Computed values

PET-OMAD-S (machine-learned potential) predicts that BaCd4La (F-43m, no. 216) (under uniaxial strain of +1.5% in the [001] direction, other dimensions fixed) has an energy relative to the unstrained structure of 1.202 meV/atom and a stress along the uniaxial loading direction (positive for tension) of 0.942 GPa. PET-OMat-S (machine-learned potential) predicts that hexagonal zinc sulphide (-3.6% equibiaxial strain in (11-20)) has an energy relative to the unstrained structure of 21.26 meV/atom and a mean biaxial stress (tension positive) of -4.485 GPa. MACE-MPA-0 (machine-learned potential) predicts that CdHgPCl (Pmm2, no. 25) (+2.4% (010) biaxial strain, out-of-plane dimension fixed) has an energy relative to the unstrained structure of 5.243 meV/atom and a mean biaxial stress (tension positive) of 1.075 GPa. MACE-MPA-0 (machine-learned potential) predicts that CrTiCN (Cm, no. 8) (+2.4% (001) biaxial strain, out-of-plane dimension fixed) has an energy relative to the unstrained structure of 14.98 meV/atom and a mean biaxial stress (tension positive) of 10.96 GPa. DFT-PBE predicts that beta-tellurium trioxide (applied [0001]–[11-20] shear of +3.38%) has an energy relative to the unstrained structure of 5.886 meV/atom and a shear stress τ of 4.396 GPa. DFT-PBE gives Sn3Si4Ge7 (R3m, no. 160) (+1.6% equibiaxial strain in (0001)) an energy relative to the unstrained structure of 5.076 meV/atom and a mean biaxial stress (tension positive) of 2.041 GPa. CHGNet 0.3.0 (machine-learned potential) predicts that mu-phase Ta7Fe6 (+0.8% equibiaxial strain in (0001)) has an energy relative to the unstrained structure of 1.221 meV/atom and a mean biaxial stress (tension positive) of 1.868 GPa. RPBE gives InGaO3 (R32, no. 155) (+1.2% equibiaxial strain in (0001)) an energy relative to the unstrained structure of 3.518 meV/atom and a mean biaxial stress (tension positive) of 3.795 GPa. EAM (force field) gives Ag3Cu4Al3 (P3m1) (+4.5% biaxial strain in the (0001) plane) an energy relative to the unstrained structure of 29.69 meV/atom and a mean biaxial stress (tension positive) of 6.154 GPa. PET-OMat-S (machine-learned potential) predicts that potassium arsenide (K3As) (Fm-3m, no. 225) (-1% equibiaxial strain in (110)) has an energy relative to the unstrained structure of 0.695 meV/atom and a mean biaxial stress (tension positive) of -0.329 GPa. PET-OMAD-S (machine-learned potential) gives inverse spinel magnesium gallate (Imma, no. 74) (under uniaxial strain of +2.25% in the [001] direction, other dimensions fixed) an energy relative to the unstrained structure of 4.337 meV/atom and a stress along the uniaxial loading direction (positive for tension) of 5.895 GPa. EAM (force field) gives WMo (Ama2) (+2.4% uniaxial strain along [010]) an energy relative to the unstrained structure of 8.970 meV/atom and a stress along the uniaxial loading direction (positive for tension) of 7.331 GPa. PET-MAD-S 1.6 (machine-learned potential) predicts that CoZr3Ni2Si3 (P3m1, no. 156) (-3% (0001) biaxial strain, out-of-plane dimension fixed) has an energy relative to the unstrained structure of 30.74 meV/atom and a mean biaxial stress (tension positive) of -10.47 GPa. WC predicts that Sn2SSe (P4/mmm) (+1.6% uniaxial strain along [100]) has an energy relative to the unstrained structure of 1.186 meV/atom and a stress along the uniaxial loading direction (positive for tension) of 0.740 GPa. PET-OMat-S (machine-learned potential) predicts that AlBN2 (Cm) (+1% biaxial strain in the (001) plane, other dimensions held) has an energy relative to the unstrained structure of 2.859 meV/atom and a mean biaxial stress (tension positive) of 5.062 GPa. DFT-PBE predicts that NaZnAs (P4/nmm, no. 129) (+0.75% equibiaxial strain in (001)) has an energy relative to the unstrained structure of 0.600 meV/atom and a mean biaxial stress (tension positive) of 0.656 GPa. GFN1-xTB (tight binding) gives In2Ga3N5 (R3m) (-3.6% biaxial strain in the (0001) plane, other dimensions held) an energy relative to the unstrained structure of 26.40 meV/atom and a mean biaxial stress (tension positive) of -8.874 GPa. RPBE+D3 predicts that Hg2ZnTe3 (C2, no. 5) (+2% (001) biaxial strain, out-of-plane dimension fixed) has an energy relative to the unstrained structure of 4.207 meV/atom and a mean biaxial stress (tension positive) of 1.072 GPa. PBE+D3(BJ) predicts that CdI2-type magnesium iodide (applied [1-100]–[11-20] shear of +1.12%) has an energy relative to the unstrained structure of 0.233 meV/atom and a shear stress τ of 0.200 GPa. PET-OMat-S (machine-learned potential) predicts that alpha-magnesium orthosilicate (-3% strain applied along the [100] axis) has an energy relative to the unstrained structure of 4.969 meV/atom and a stress along the uniaxial loading direction (positive for tension) of -5.016 GPa. Tersoff (force field) predicts that GeSi5 (C2/m) (-1.5% uniaxial strain along [001]) has an energy relative to the unstrained structure of 2.408 meV/atom and a stress along the uniaxial loading direction (positive for tension) of -2.515 GPa. MACE-MPA-0+D3(BJ) (machine-learned potential) gives ordered In0.25Ga0.75S (P3m1, no. 156) (under uniaxial strain of +3% in the [1-100] direction, other dimensions fixed) an energy relative to the unstrained structure of 5.882 meV/atom and a stress along the uniaxial loading direction (positive for tension) of 2.567 GPa. SevenNet-l3i5 (machine-learned potential) predicts that Zr2Al (I4/mcm, no. 140) (+0.5% equibiaxial strain in (001)) has an energy relative to the unstrained structure of 0.383 meV/atom and a mean biaxial stress (tension positive) of 0.587 GPa. DFT (LDA) gives ordered Ta0.75Nb0.25C (R-3m, no. 166) (+3% (0001) biaxial strain, out-of-plane dimension fixed) (remark: doubtful) an energy relative to the unstrained structure of 46.13 meV/atom.